FeCoPdNi (No. 47), +1.5% equibiaxial strain in (100)
functional: CHGNet 0.3.0 (machine-learned potential)
E_strained − E_unstrained: 1.062 meV/atom
average in-plane stress (tensile positive): 0.836 GPa

Na3PS4 (P-421c), at 3 GPa
functional: DFT-LDA
cell volume per atom: 18.2 Å3/atom